Calculations on Hg on the Zn site in rhombohedral ScHf2Rh4Zn (R-3m, no. 166) (1 in 4) with PET-OMAD-S (machine-learned potential) yield a substitution energy E_sub of 0.65 eV. With HSE, we obtain for WVO4 (P-421m) a calculated band gap of 0.00 eV. Calculations on a (11-20) film of Zr4GeC2As (about 8 Å thick, with Hf for the outermost Zr) with GGA-PBEsol yield a mean NN distance of 2.327 Å, a thickness d from the bottommost to the topmost atom of 7.353 Å and a nearest-neighbor distance between a substituted site and the rest of the film of 2.165 Å. With DFT-LDA, we obtain for Cl on the P site (site 2 of 2) in triclinic Y6P3TeSe2 (P-1, no. 2) (1 in 9) a density of states N(E) averaged over approximately EF ± 0.4 eV of 0.359 states/eV per atom. Calculations on Ru on the Sc site in cubic Sc4C3 (I-43d, no. 220) (1 in 16) with GGA-PBEsol yield a substitution energy E_sub of 2.21 eV. With MACE-MPA-0 (machine-learned potential), we obtain for the hexagonal Y3CuGa2Al3 (10-10) surface (P-62m, no. 189) (17.9 Å film) a surface formation energy of 1.24 J/m^2. With vdW-DF3-opt2, we obtain for a neutral Rh-on-vanadium antisite defect in orthorhombic VRh2Pt (Ama2, no. 40) (32-atom cell, from the pure elements) (remark: doubtful: it includes the strain energy of another functional's geometry) an energy of formation of 2.08 eV. With HISS, we obtain for Pb on the Ga site in orthorhombic Ba3Ga2Ge2 (Immm, no. 71) (1 in 10) a density of states N(E) averaged over approximately EF ± 0.4 eV of 0.286 states/eV per atom. With BLYP, we obtain for the NiAs-type baria (10-10) surface (P63/mmc, no. 194) (16.2 Å film) an ionization energy of 0.83 eV. Experimentally, BaO (Fm-3m) has an ionisation energy of 5 eV (photoemission threshold). Calculations on tetragonal Ti4Nb3WCu4 (I4mm, no. 107) with r²SCAN yield a K0 of 158 GPa. With GGA-PBEsol, we obtain for Al on the Cd site (site 4 of 5) in monoclinic Cd7HgS7Se (Cm, no. 8) (1 in 14) a substitution energy E_sub of -0.20 eV. With SevenNet-0 (machine-learned potential), we obtain for a neutral Cl-on-Ge antisite defect in monoclinic MnGeCl4 (C2/m, no. 12) (36-atom cell, from the pure elements) (remark: doubtful: it includes the strain energy of another functional's geometry) an energy of formation of 2.02 eV. With HSE, we obtain for tetragonal Ba2Fe2OSe2F2 (I4/mmm, no. 139) (remark: doubtful) a calculated band gap of 1.64 eV. With r²SCAN, we obtain for Ga substituting for Ge in Sr2Au4Al3Ge (P-4m2) (1 in 4) a density of states N(E) averaged over approximately EF ± 0.4 eV of 0.391 states/eV per atom. With HSE, we obtain for Mg5RhHg (C2/m) a density of states N(E) averaged over approximately EF ± 0.4 eV of 0.372 states/eV per atom. Calculations on the (001) surface of Ti2Rh3 (I4/mmm) (14.9 Å film) with HSE yield a density of states N(E) averaged over approximately EF ± 0.2 eV of 0.439 states/eV per atom. Calculations on monoclinic Ca4SO3Cl4 (C2, no. 5) with r2SCAN+D3(BJ) (remark: doubtful) yield a hole conductivity effective mass (directional harmonic mean) of 2.701 mₑ. With r²SCAN, we obtain for the (010) surface of In3AlN2As2 (Cm) (3.6 Å film) a mean NN distance of 2.085 Å, an extent of the slab's atomic coordinates along the surface normal of 3.755 Å and a shortest interatomic distance of 1.781 Å. With r²SCAN, we obtain for tetragonal YRh2Sn (P4/mmm, no. 123) a density of states N(E) averaged over approximately EF ± 0.4 eV of 0.576 states/eV per atom. With r2SCAN+SOC, we obtain for a neutral N-on-C antisite defect in monoclinic Sc4CNSe2 (P2/m, no. 10) (32-atom cell) a density of states N(E) averaged over approximately EF ± 0.4 eV of 0.313 states/eV per atom. With r²SCAN, we obtain for AgHg2InSe4 (Ama2) a V/N of 28.9 Å3/atom. With r²SCAN, we obtain for a neutral Ti vacancy (site 1 of 3) in Ti3Si5C8 (Pm) (32-atom cell, from the pure elements) an energy of formation of 4.03 eV. Calculations on the (110) surface of HfZrTi2N4 (P4mm) (6.6 Å film) with MS-B86bl yield a WF of 2.11 eV. Calculations on rhombohedral Te2As2Se (R-3m, no. 166) with r2SCAN+D3(BJ) yield a formation enthalpy of -0.04 eV/atom.